Calculated properties

1. Zr2Ni2GaSb (I-42d): SevenNet-l3i5 (machine-learned potential) shear modulus (Hill average) 35.30 GPa, Young's modulus (Hill average) 96.72 GPa, elastic constant C11 194.1 GPa, elastic constant C12 88.98 GPa, elastic constant C13 89.50 GPa, elastic constant C33 191.2 GPa
2. WHfTe4 (Cm): r²SCAN+rVV10 bulk modulus 40 GPa
3. In2SeS (P-6m2), substitutional phosphorus on the selenium site (P_Se), x_P = 25%: HSE06 computed widest gap near the Fermi level 0.486 eV, computed gap between filled and empty levels 0.000 eV
4. CrRh2Co (100) (I4/mmm), film thickness 7.4 Å: HSE12s (remark: doubtful: it includes the strain energy of another functional's geometry) surface energy 1.9 J/m2
5. Ca2C3 (Pnnm): HSE06 computed band gap 2.3 eV
6. Ti2Pd3 (010) (Cmcm), film thickness 7.0 Å: MEAM (force field) surface energy 2.1 J/m2
7. TaW2Mo3C3 (Cm), neutral C vacancy (next to 4 Mo, 1 Ta and 1 W), 27-atom cell: r²SCAN density of states within about 0.4 eV of the Fermi level 0.436 states/eV per atom
8. Mg3La4Y (P4/mmm), substitutional strontium on the lanthanum site (Sr_La) (13-fold site), on 1 of 16 sublattice sites: r²SCAN+D3(BJ)-ATM+SOC (remark: doubtful: it includes the strain energy of another functional's geometry) substitution energy 0.4 eV
9. Cs2TeCl4I2 (101) (I4/mmm), film thickness 6.3 Å: HISS+SOC electron affinity 3.5 eV
10. MgScPtAu (F-43m): HSE06 computed band gap 0.0 eV
11. Sc2Zn3O6 (R3m), substitutional indium on the zinc site (In_Zn) (site 1 of 3), on 1 of 9 sublattice sites: LDA computed widest gap near the Fermi level 1.631 eV, computed gap between filled and empty levels 0.000 eV
12. CaNi2Ga (P63/mmc), (10-10) surface, 10.6 Å film: r²SCAN+rVV10 (remark: doubtful) density of states within about 0.2 eV of the Fermi level 0.777 states/eV per atom
13. γ-magnesium orthogermanate, substitutional platinum on the germanium site (Pt_Ge), on 1 of 8 sublattice sites: HSE06 computed gap between filled and empty levels 1.381 eV, net spin moment of the cell 2 μB, largest spin moment on one atom 1.105 μB
14. SrScAgSSe2 (Cmcm): MS1 (remark: doubtful: it includes the strain energy of another functional's geometry) energy of formation -1.5 eV/atom
15. HfTi2Co2Li3 (Ama2): PBEsol volume 15 Å³/atom
16. HfTi2Mo9 (Immm): PET-MAD-S 1.6 (machine-learned potential) energy of formation -0.1 eV/atom
17. ScGe2TaO8 (I-4m2), substitutional chlorine on the oxygen site (Cl_O) (site 1 of 2), on 1 of 32 sublattice sites: PBEsol net spin moment of the cell 1 μB, largest spin moment on one atom 0.124 μB
18. Al3GaSn4Te4 (Pm): r²SCAN+D3(BJ) volume 32 Å³/atom
19. B3N2As (P3m1), neutral N vacancy (site 3 of 4), 48-atom cell: SOGGA density of states within about 0.4 eV of the Fermi level 0.103 states/eV per atom
20. Hg2Zn6S5Se3 (R3m), neutral sulfur vacancy (V_S) (site 2 of 5), 48-atom cell, μ_i = μ_i(pure element): LDA (remark: doubtful: it includes the strain energy of another functional's geometry) defect formation energy 2.8 eV
21. Rb2MnF5 (P4/mmm): optB88-vdW+U+SOC (remark: not the ground state) net moment 0.5 μB/atom
22. ThOHCl (R-3m), sheet, 1 layer: r²SCAN+D3(BJ) height between the outermost atoms 7.221 Å, lattice constant a 3.916 Å
23. Ca2MgPt4Al3 (P-4m2): HSE06 density of states within about 0.4 eV of the Fermi level 0.332 states/eV per atom
24. Pb3SSeTe (100) (C2/m), film thickness 19.5 Å: MS-B86bl ionization energy 4.3 eV